Calculated properties

According to r²SCAN+U and HSE06, MgNiGa4O8 (R3m, no. 160) (remark: signs depend on the cell's orientation) has a piezoelectric coefficient d15 of -1.3 pC/N, a piezoelectric coefficient d22 of 1.1 pC/N, a piezoelectric coefficient d31 of -0.6 pC/N and a piezoelectric coefficient d33 of 1.4 pC/N.

At the r²SCAN+rVV10 and r²SCAN level, Ba4Si2Te5Se3 (P1) (remark: signs depend on the cell's orientation) shows a piezoelectric coefficient d31 of 0.3 pC/N, a piezoelectric coefficient d32 of 0.5 pC/N, a piezoelectric coefficient d33 of -1.4 pC/N, a piezoelectric coefficient d34 of -0.7 pC/N, a piezoelectric coefficient d35 of 2.5 pC/N and a piezoelectric coefficient d36 of 0.9 pC/N.

At the r²SCAN+U and HSE06 level, V5O12 (C2, no. 5) (remark: signs depend on the cell's orientation) shows a piezoelectric coefficient d34 of -16.0 pC/N and a piezoelectric coefficient d36 of 15.5 pC/N.

At the r²SCAN+U and HSE06 level, MnV5O12 (C2, no. 5) (remark: signs depend on the cell's orientation) shows a piezoelectric coefficient d14 of -0.4 pC/N, a piezoelectric coefficient d16 of -3.9 pC/N, a piezoelectric coefficient d21 of -0.5 pC/N, a piezoelectric coefficient d22 of -3.7 pC/N, a piezoelectric coefficient d23 of 1.2 pC/N and a piezoelectric coefficient d25 of 1.9 pC/N.

According to r²SCAN+rVV10 and r²SCAN, SnGe4Te4Se (R3m, no. 160) (remark: signs depend on the cell's orientation) has a piezoelectric coefficient d15 of 136 pC/N, a piezoelectric coefficient d22 of 42.9 pC/N, a piezoelectric coefficient d31 of -13.0 pC/N and a piezoelectric coefficient d33 of 66.9 pC/N.

According to r²SCAN+U and HSE06, PbMn(SO4)2 (P43212, no. 96) (remark: signs depend on the cell's orientation) has a piezoelectric coefficient d14 of 3.4 pC/N.

At the r²SCAN+rVV10 and r²SCAN level, AgCd2GaTe4 (I-42m, no. 121) (remark: signs depend on the cell's orientation) shows a piezoelectric coefficient d14 of -5.3 pC/N and a piezoelectric coefficient d36 of -0.9 pC/N.

At the r²SCAN+rVV10 and r²SCAN level, BaCaMgAs2 (Cmc21, no. 36) (remark: signs depend on the cell's orientation) shows a piezoelectric coefficient d15 of 2.6 pC/N, a piezoelectric coefficient d24 of 9.3 pC/N, a piezoelectric coefficient d31 of -2.0 pC/N, a piezoelectric coefficient d32 of 10.8 pC/N and a piezoelectric coefficient d33 of -13.1 pC/N.

At the r²SCAN level, AgZn2InS4 (I-42m, no. 121) (remark: signs depend on the cell's orientation) shows a piezoelectric coefficient d14 of -6.4 pC/N and a piezoelectric coefficient d36 of -5.0 pC/N.

At the r²SCAN and HSE06 level, half-Heusler GdNiBi (remark: signs depend on the cell's orientation) shows a piezoelectric coefficient d14 of 4.6 pC/N.

According to r²SCAN, BaGa12O19 (P63mc) (remark: signs depend on the cell's orientation) has a piezoelectric coefficient d15 of -0.6 pC/N, a piezoelectric coefficient d31 of -0.7 pC/N and a piezoelectric coefficient d33 of 3.9 pC/N.

At the r²SCAN+U and HSE06 level, MgV5O10 (P1) (remark: signs depend on the cell's orientation) shows a piezoelectric coefficient d31 of -0.3 pC/N, a piezoelectric coefficient d32 of -0.4 pC/N, a piezoelectric coefficient d33 of -1.5 pC/N, a piezoelectric coefficient d34 of -0.2 pC/N, a piezoelectric coefficient d35 of 2.6 pC/N and a piezoelectric coefficient d36 of 3.0 pC/N.